First-principles data

With one-shot HSE06 on r²SCAN+rVV10 orbitals and geometries, we obtain for a free-standing wurtzite (P6_3mc) GaN(0001) slab with 4 cation layers (2×2 supercell, 3 OH⁻ adsorbed on the positive surface and as many H⁺ on the negative surface per 35 Å² cell) (remark: this method missed its lab check; sensitive to the arrangement of H; the k-mesh can miss a band edge) an ionisation energy (from the bulk band edge, polarization's positive face) of 5.57 eV and an ionisation energy (from the bulk band edge, polarization's negative face) of 4.88 eV.
Calculations on an O atom (bonded to 2 Ga and 1 Zn; 3.60 Å from the defect) at interstitial H (charge -1; as H on metal; nearest metals Ga at 1.6 Å, Ga at 2.5 Å, In at 2.7 Å, Ga at 3.2 Å and Ga at 3.8 Å) in reduced-density amorphous InGaZnO₄ (ρ = 5.24 g cm⁻³) with r²SCAN (remark: not checked against measurements; a learned potential made the glass; usually not the lowest form at this charge; without the cell's charged background, about 0.2 eV higher per unit of positive charge; with the core hole its sign may differ) yield an initial-state O 1s binding-energy shift (relative to its element's mean in the defect-free film) of -0.55 eV and an initial-state O 1s binding-energy shift (relative to the same atom without the defect) of 0.00 eV.